Relaxed structures from a DFT study of Sn on Ga's site at the Ga core of the 90° Shockley partial in GaAs (F-43m)

They can include metastable forms and reference structures, such as a clean host or a free molecule. Learned potentials proposed many of the starting structures, and made any amorphous part.

The defect in the dipole's cell (As288Ga287Sn, charge +1), relaxed in r2SCAN:
576
Lattice="19.6274 -19.6999 0.0151 21.968 19.6999 -0.0305 0 0 16.0337" pbc="T T T"
Ga 22.715 -15.993 0.009
As 15.679 -13.533 0.01
As 22.62 -13.537 0.007
Ga 18.001 -12.711 0.011
As 10.981 -10.256 0.021
As 17.971 -10.251 0.008
Ga 20.291 -9.435 0.006
As 20.328 -6.976 0.006
As 27.202 -6.991 -0.001
Ga 8.588 -6.167 0.016
Ga 22.646 -6.152 0.002
Ga 29.505 -6.203 0.018
Ga 15.717 -6.147 0.001
As 8.373 -3.701 0.017
As 22.77 -3.692 0.001
As 29.562 -3.746 0.012
Ga 3.795 -2.86 0.014
Ga 18.216 -2.865 0.001
Ga 25.089 -2.863 -0.007
As 18.544 -0.421 0.001
Ga 1.095 0.418 0.02
As 35.443 2.826 0.003
As 21.146 2.872 -0.004
As 14.362 3.005 -0.01
Ga 23.476 3.708 -0.006
Ga 37.754 3.709 -0.013
Ga 16.647 3.753 -0.001
As 30.601 6.104 0.03
As 16.712 6.186 0.005
As 23.582 6.162 -0.003
Ga 19.006 6.991 -0.002
Ga 25.911 6.972 0.002
Ga 32.938 6.953 -0.001
As 12.133 9.409 -0.014
As 19.023 9.437 0.002
As 25.943 9.433 -0.002
Ga 14.429 10.203 0.025
Ga 28.267 10.248 0.01
Ga 21.319 10.263 -0.007
As 21.278 12.718 -0.01
As 28.232 12.715 -0.006
Ga 16.686 13.461 -0.01
Ga 23.579 13.543 -0.013
As 23.464 15.998 -0.023
Ga 18.844 16.797 -0.021
As 3.439 -0.411 0.076
Ga 7.853 0.424 0.059
Ga 30.587 3.618 0.085
As 14.403 12.641 0.068
Ga 31.872 -3.019 0.216
Ga 13.906 0.623 0.271
As 32.429 -0.629 0.725
Ga 11.673 0.645 1.333
As 34.721 -0.618 1.741
As 28.793 -0.476 1.948
Ga 24.334 0.427 1.932
As 10.972 2.952 1.899
Ga 8.701 7.012 1.945
As 16.979 -16.816 2.011
Ga 19.282 -15.984 2.015
As 19.169 -13.533 2.012
As 26.042 -13.501 1.989
Ga 14.472 -12.749 2.016
Ga 21.474 -12.714 2.009
As 14.469 -10.266 2.011
As 21.44 -10.26 2.007
As 28.305 -10.258 1.988
Ga 30.615 -9.51 2.001
Ga 9.815 -9.403 2.031
Ga 16.805 -9.437 2.015
Ga 23.742 -9.433 2.007
As 30.605 -7.083 2.007
As 16.848 -6.968 2.02
As 23.771 -6.981 2.005
As 9.824 -6.905 2.023
Ga 19.186 -6.153 2.012
Ga 26.076 -6.175 2.001
Ga 12.185 -6.109 1.955
As 5 -3.673 2.031
As 19.318 -3.692 2.019
As 26.169 -3.719 1.998
As 12.322 -3.616 1.964
Ga 35.104 -3.038 2.008
Ga 21.654 -2.856 2.003
Ga 28.472 -2.934 2.013
Ga 14.767 -2.79 1.992
As 21.98 -0.409 1.985
Ga 17.522 0.421 2.034
Ga 39.266 0.431 1.97
As 4.23 2.877 1.999
As 17.723 2.874 2.005
As 24.64 2.874 1.987
Ga 34.153 3.572 2.008
Ga 20.027 3.702 2.004
Ga 27.011 3.669 1.998
Ga 6.482 3.762 1.966
Ga 13.22 3.831 1.97
As 27.088 6.138 2
As 34.101 6.073 1.995
As 13.273 6.245 2.001
As 20.13 6.155 2.003
Ga 29.435 6.939 2.041
Ga 15.579 6.986 2.01
Ga 22.437 6.987 2.002
As 15.582 9.42 2.025
As 22.471 9.445 2.001
As 29.46 9.428 2.015
Ga 17.871 10.24 2.008
Ga 24.784 10.269 2.002
As 17.83 12.686 2.006
As 24.756 12.73 1.996
Ga 20.114 13.522 1.996
Ga 27.071 13.565 2.006
As 20 15.975 1.983
Ga 22.277 16.817 1.981
As 21.952 19.273 1.984
Ga 32.89 -6.306 2.115
Ga 7.301 -2.776 2.105
As 15.227 -0.382 2.067
Ga 4.628 0.431 2.068
As 31.708 2.771 2.138
As 32.853 -3.874 2.239
As 7.017 -0.326 2.209
Ga 31.035 0.396 2.455
As 11.757 -0.358 3.642
As 38.071 -0.431 3.913
Ga 27.649 0.405 3.903
Ga 35.688 0.414 3.879
Ga 9.854 3.81 3.932
As 9.846 6.238 3.941
As 20.434 -16.823 4.018
Ga 22.724 -15.992 4.022
As 15.676 -13.544 4.015
As 22.616 -13.542 4.014
Ga 17.999 -12.72 4.014
Ga 24.906 -12.719 4.008
As 10.981 -10.265 4.029
As 17.973 -10.26 4.014
As 24.865 -10.274 4.008
Ga 27.16 -9.479 3.997
Ga 13.308 -9.402 4.01
Ga 20.292 -9.442 4.011
As 20.331 -6.984 4.011
As 27.159 -7.046 4.005
As 13.334 -6.912 3.998
Ga 29.468 -6.336 4.011
Ga 22.645 -6.154 4.007
Ga 15.692 -6.116 4.022
Ga 8.666 -6.005 4.035
As 29.461 -3.921 4.001
As 36.233 -3.77 4.031
As 22.767 -3.699 4.004
As 15.801 -3.649 4.048
As 8.692 -3.494 4.037
Ga 3.767 -2.875 4.027
Ga 25.08 -2.876 3.998
Ga 18.184 -2.846 4.024
Ga 11.173 -2.733 3.959
As 3.433 -0.421 4.02
As 25.351 -0.422 3.973
Ga 1.116 0.423 3.995
Ga 20.884 0.423 4.023
As 28.15 2.828 4.025
As 14.287 2.872 3.957
As 21.16 2.874 4.004
As 35.413 2.857 3.996
As 7.572 3.004 3.989
Ga 16.585 3.685 4.003
Ga 23.491 3.704 3.996
Ga 37.751 3.698 3.978
As 16.683 6.139 4.012
As 23.597 6.165 4
Ga 32.939 6.94 4.009
Ga 12.138 7.019 4.004
Ga 18.983 6.961 4.006
Ga 25.927 6.987 4.002
As 12.129 9.444 4.009
As 19.011 9.412 4.007
As 25.969 9.457 4.001
Ga 14.439 10.193 4.038
Ga 21.307 10.249 4.005
Ga 28.299 10.298 4.011
As 21.268 12.704 4
As 28.302 12.784 4.001
Ga 16.687 13.479 4.019
Ga 23.567 13.531 3.998
As 23.444 15.985 3.988
Ga 18.846 16.817 3.98
As 18.535 -0.404 4.078
Ga 14.062 0.401 4.055
Ga 30.57 3.61 4.133
As 30.596 6.096 4.073
As 14.421 12.621 4.079
Ga 31.669 -3.046 4.243
Ga 8.067 0.619 4.294
As 31.155 -0.641 4.771
Ga 10.305 0.609 5.331
As 28.853 -0.624 5.762
As 34.774 -0.482 5.926
Ga 39.243 0.419 5.927
As 10.942 2.927 5.907
As 16.956 -16.825 6.016
Ga 19.267 -15.996 6.02
As 19.159 -13.541 6.021
As 26.042 -13.501 6.025
Ga 14.509 -12.707 6.02
Ga 21.467 -12.723 6.02
As 21.431 -10.267 6.018
As 28.308 -10.259 6.001
As 14.488 -10.239 6.01
Ga 30.61 -9.485 6.03
Ga 9.815 -9.396 6.031
Ga 16.819 -9.427 6.016
Ga 23.733 -9.444 6.01
As 30.603 -7.056 6.038
As 16.86 -6.966 6.013
As 23.757 -6.994 6.013
As 9.826 -6.902 6.031
Ga 19.195 -6.153 6.014
Ga 26.062 -6.204 6.011
Ga 12.172 -6.056 6.013
As 26.13 -3.758 6.011
As 4.992 -3.699 6.015
As 19.329 -3.698 6.014
As 12.235 -3.567 6.02
Ga 28.428 -3.029 5.986
Ga 21.664 -2.862 6.011
Ga 35.076 -2.946 6.018
Ga 7.294 -2.804 6.022
As 21.995 -0.416 6.019
Ga 24.313 0.439 5.998
As 4.23 2.88 6.012
As 17.7 2.867 6.012
As 24.623 2.884 6.009
Ga 13.234 3.717 5.971
Ga 20.018 3.689 6.004
Ga 26.978 3.699 6.002
Ga 34.233 3.689 6.038
Ga 6.493 3.76 6.019
As 20.125 6.147 6.009
As 13.258 6.163 5.99
As 27.078 6.16 6.014
As 34.154 6.152 6.012
Ga 8.707 7.004 5.963
Ga 15.556 6.958 6.017
Ga 22.436 6.976 6.004
Ga 29.42 6.971 6.049
As 15.574 9.399 6.038
As 22.469 9.434 6.006
As 29.456 9.449 6.023
Ga 17.868 10.219 6.012
Ga 24.782 10.256 6.005
As 17.837 12.664 6.01
As 24.748 12.715 5.999
Ga 20.113 13.527 6.002
Ga 27.061 13.547 5.999
As 19.999 15.985 5.989
Ga 22.278 16.826 5.991
As 21.967 19.285 5.964
Ga 32.898 -6.294 6.093
Ga 14.649 -2.774 6.063
As 6.743 -0.396 6.092
Ga 4.461 0.419 6.055
Ga 17.336 0.424 6.073
As 32.866 -3.86 6.173
As 14.941 -0.328 6.2
As 31.907 2.823 6.152
Ga 32.549 0.441 6.461
As 10.194 -0.385 7.636
Ga 10.809 -2.77 7.914
As 25.512 -0.421 7.939
Ga 27.903 0.417 7.897
Ga 35.926 0.39 7.882
Ga 9.87 3.775 7.925
As 20.426 -16.824 8.026
Ga 22.716 -15.994 8.025
As 15.68 -13.534 8.027
As 22.621 -13.538 8.023
Ga 18.001 -12.711 8.028
Ga 24.902 -12.677 8.015
As 10.98 -10.252 8.038
As 17.971 -10.251 8.025
As 24.878 -10.235 8.016
Ga 13.314 -9.419 8.015
Ga 20.291 -9.435 8.023
Ga 27.182 -9.437 8.004
As 20.328 -6.976 8.023
As 27.202 -6.99 8.016
As 13.357 -6.945 7.991
Ga 22.646 -6.153 8.019
Ga 29.506 -6.203 8.035
Ga 8.589 -6.116 8.034
Ga 15.707 -6.14 8.018
As 36.224 -3.797 8.004
As 8.5 -3.658 8.033
As 15.839 -3.684 8.013
As 22.772 -3.693 8.018
As 29.563 -3.745 8.029
Ga 3.8 -2.863 8.03
Ga 18.201 -2.865 8.018
Ga 25.09 -2.863 8.01
As 18.542 -0.422 8.018
As 38.221 -0.438 7.965
Ga 1.096 0.417 8.036
Ga 20.863 0.424 8.001
As 35.443 2.825 8.02
As 7.627 2.883 7.997
As 21.146 2.872 8.013
As 28.187 2.857 7.983
As 14.363 3.003 8.007
Ga 23.476 3.709 8.01
Ga 37.754 3.709 8.004
Ga 16.646 3.753 8.016
As 30.601 6.105 8.047
As 9.84 6.207 7.96
As 16.712 6.186 8.022
As 23.583 6.163 8.014
Ga 12.139 6.98 7.992
Ga 19.006 6.991 8.015
Ga 25.912 6.976 8.019
Ga 32.938 6.957 8.016
As 12.133 9.409 8.003
As 19.023 9.437 8.019
As 25.946 9.437 8.015
Ga 14.429 10.203 8.042
Ga 21.319 10.264 8.01
Ga 28.27 10.26 8.027
As 21.278 12.718 8.007
As 28.243 12.725 8.01
Ga 16.686 13.461 8.007
Ga 23.579 13.543 8.004
As 23.466 15.998 7.994
Ga 18.843 16.797 7.996
As 3.438 -0.414 8.091
Ga 7.904 0.406 8.07
Ga 30.587 3.619 8.102
As 14.403 12.641 8.085
Ga 31.872 -3.019 8.232
Ga 13.895 0.623 8.284
As 32.429 -0.629 8.741
Ga 11.648 0.617 9.305
As 34.721 -0.618 9.758
As 12.247 -3.57 9.857
Ga 24.333 0.427 9.949
As 10.97 2.933 9.91
As 16.979 -16.817 10.028
Ga 19.282 -15.984 10.031
As 19.169 -13.533 10.028
As 26.043 -13.502 10.003
Ga 14.472 -12.749 10.032
Ga 21.474 -12.714 10.025
As 14.469 -10.267 10.023
As 21.44 -10.26 10.024
As 28.305 -10.257 10.004
Ga 30.615 -9.51 10.017
Ga 9.815 -9.392 10.045
Ga 16.804 -9.436 10.031
Ga 23.741 -9.433 10.023
As 30.605 -7.083 10.024
As 16.846 -6.967 10.034
As 23.771 -6.981 10.022
As 9.827 -6.897 10.031
Ga 19.184 -6.153 10.028
Ga 26.076 -6.175 10.018
Ga 12.176 -6.054 9.956
As 5.016 -3.669 10.041
As 19.317 -3.693 10.03
As 26.17 -3.719 10.015
Ga 35.103 -3.038 10.025
Ga 21.654 -2.856 10.017
Ga 28.473 -2.934 10.03
Ga 14.693 -2.802 9.992
As 28.793 -0.476 9.965
As 21.979 -0.409 10.001
Ga 17.51 0.415 10.047
Ga 39.265 0.431 9.987
As 4.232 2.875 10.013
As 17.721 2.87 10.02
As 24.64 2.874 10.004
Ga 34.153 3.572 10.025
Ga 20.024 3.7 10.02
Ga 27.011 3.67 10.014
Ga 6.484 3.759 9.971
Ga 13.213 3.823 9.983
As 27.089 6.14 10.017
As 34.101 6.073 10.011
As 13.271 6.239 10.017
As 20.13 6.154 10.019
Ga 8.7 7.014 9.958
Ga 15.576 6.984 10.026
Ga 22.437 6.987 10.019
As 15.581 9.418 10.042
As 22.472 9.445 10.017
As 29.462 9.431 10.03
Ga 17.87 10.239 10.024
Ga 24.785 10.271 10.017
As 17.83 12.686 10.023
As 24.757 12.732 10.012
Ga 20.113 13.522 10.012
Ga 27.073 13.57 10.015
As 19.998 15.975 9.999
Ga 22.275 16.817 9.994
As 21.95 19.273 10
Ga 32.89 -6.306 10.132
Ga 7.332 -2.787 10.071
As 15.218 -0.396 10.074
Ga 4.634 0.429 10.076
Ga 29.436 6.943 10.057
As 7.017 -0.336 10.209
As 31.708 2.771 10.154
As 32.853 -3.875 10.256
Ga 31.035 0.396 10.471
As 11.766 -0.357 11.636
Ga 11.169 -2.735 11.886
As 38.07 -0.431 11.93
Ga 27.649 0.405 11.919
Ga 35.688 0.414 11.896
Ga 9.852 3.814 11.932
As 20.434 -16.823 12.033
Ga 22.724 -15.992 12.034
As 15.676 -13.545 12.031
As 22.616 -13.542 12.03
Ga 17.999 -12.72 12.031
Ga 24.906 -12.719 12.022
As 10.981 -10.265 12.041
As 17.973 -10.26 12.029
As 24.864 -10.274 12.024
Ga 27.16 -9.479 12.014
Ga 13.308 -9.402 12.018
Ga 20.292 -9.442 12.028
As 20.331 -6.984 12.027
As 27.159 -7.046 12.022
As 13.333 -6.912 11.987
Ga 29.468 -6.336 12.028
Ga 22.645 -6.154 12.024
Ga 15.691 -6.115 12.037
Ga 8.666 -6.006 12.036
As 29.461 -3.921 12.018
As 36.233 -3.77 12.048
As 22.767 -3.699 12.019
As 15.799 -3.647 12.033
As 8.692 -3.494 12.04
Ga 3.766 -2.874 12.026
Ga 25.08 -2.876 12.015
Ga 18.183 -2.846 12.03
As 3.433 -0.42 12.029
As 25.351 -0.422 11.99
Ga 1.115 0.423 12.009
Ga 20.882 0.423 12.039
As 28.15 2.828 12.041
As 14.288 2.873 11.971
As 21.159 2.874 12.02
As 35.413 2.857 12.012
As 7.567 3.011 12.002
Ga 16.585 3.686 12.017
Ga 23.491 3.704 12.012
Ga 37.751 3.698 11.994
As 16.683 6.139 12.028
As 9.845 6.241 11.955
As 23.597 6.165 12.017
Ga 32.94 6.94 12.024
Ga 12.138 7.018 12.018
Ga 18.982 6.961 12.022
Ga 25.927 6.987 12.018
As 12.129 9.444 12.026
As 19.011 9.412 12.023
As 25.969 9.457 12.017
Ga 21.307 10.249 12.021
Ga 28.299 10.298 12.025
As 21.268 12.704 12.016
As 28.302 12.785 12.013
Ga 16.687 13.479 12.035
Ga 23.567 13.531 12.011
As 23.444 15.985 12.001
Ga 18.846 16.817 11.996
As 18.532 -0.403 12.091
Ga 14.066 0.404 12.059
Ga 30.57 3.609 12.149
As 30.596 6.096 12.089
Ga 14.439 10.192 12.054
As 14.421 12.621 12.095
Ga 31.669 -3.046 12.26
Ga 8.043 0.623 12.284
As 31.154 -0.641 12.788
Ga 10.295 0.64 13.271
As 28.852 -0.624 13.779
As 12.303 -3.612 13.92
As 34.775 -0.482 13.944
Ga 39.243 0.419 13.944
As 10.938 2.938 13.916
As 16.956 -16.825 14.032
Ga 19.267 -15.996 14.036
As 19.159 -13.541 14.038
As 26.04 -13.498 14.041
Ga 14.509 -12.707 14.035
Ga 21.467 -12.723 14.036
As 21.431 -10.267 14.035
As 28.308 -10.259 14.018
As 14.487 -10.239 14.021
Ga 30.61 -9.485 14.046
Ga 9.816 -9.408 14.045
Ga 16.82 -9.428 14.032
Ga 23.733 -9.444 14.026
As 16.861 -6.967 14.026
As 23.757 -6.995 14.03
As 9.824 -6.91 14.037
Ga 19.196 -6.153 14.03
Ga 26.061 -6.205 14.028
Ga 12.181 -6.109 14.015
As 26.13 -3.758 14.028
As 4.975 -3.703 14.025
As 19.328 -3.698 14.024
Ga 28.428 -3.029 14.003
Ga 21.664 -2.863 14.025
Ga 35.077 -2.946 14.035
Ga 7.263 -2.796 13.988
As 21.995 -0.416 14.034
Ga 24.312 0.439 14.014
As 4.226 2.881 14.028
As 17.701 2.87 14.027
As 24.623 2.883 14.025
Ga 13.236 3.717 13.984
Ga 20.02 3.69 14.021
Ga 26.978 3.698 14.018
Ga 6.487 3.765 14.031
As 20.125 6.148 14.025
As 13.257 6.164 14.007
As 27.077 6.159 14.03
As 34.154 6.151 14.027
Ga 8.706 7.004 13.978
Ga 15.556 6.958 14.034
Ga 22.436 6.976 14.021
As 22.468 9.433 14.023
As 29.454 9.446 14.038
Ga 17.868 10.219 14.028
Ga 24.782 10.254 14.02
As 17.837 12.664 14.027
As 24.746 12.714 14.015
Ga 20.113 13.527 14.018
Ga 27.059 13.542 14.009
As 20 15.985 14.005
Ga 22.28 16.826 14.005
As 21.969 19.285 13.98
As 30.603 -7.056 14.055
Ga 32.898 -6.294 14.109
Ga 14.711 -2.764 14.064
As 6.738 -0.389 14.099
Ga 4.451 0.421 14.067
Ga 17.343 0.428 14.088
Ga 34.233 3.688 14.054
Ga 29.42 6.968 14.065
As 15.574 9.399 14.055
As 32.866 -3.86 14.19
As 14.943 -0.319 14.212
As 31.907 2.823 14.168
Ga 32.549 0.441 14.478
As 10.186 -0.246 15.64
Sn 10.825 -2.769 15.945
Ga 27.903 0.417 15.914
Ga 35.927 0.389 15.899
Ga 9.869 3.777 15.942
As 20.426 -16.824 16.043
Ga 24.902 -12.677 16.033
As 24.877 -10.235 16.033
Ga 13.317 -9.431 16.031
Ga 27.182 -9.438 16.022
As 13.365 -6.954 16.008
As 36.225 -3.797 16.021
As 15.855 -3.689 16.029
As 25.511 -0.421 15.955
As 38.222 -0.438 15.981
Ga 20.865 0.425 16.018
As 7.619 2.897 16.016
As 28.187 2.856 16
As 9.839 6.208 15.977
Ga 12.139 6.98 16.008
